TS2 of Ga–As bond oxidation by H₂O₂(aq), Ga(OH)₂(H₂O)–AsH₂ model cluster of GaAs, 1 further explicit water, etchant at 1 mol/L, multistep oxidation; at this point: 3 H transfers by B3LYP-D4/C-PCM => d(Ga–As) for the bond to the leaving group 2.449 Å, magnitude of the unstable-mode frequency 1092 cm-1